compound  symmetry  functional  wavelength of the reflectance dip [nm]  R at the reflectance dip [%]
SrRhCuAs2  I-4m2  r2SCAN meta-GGA  480  33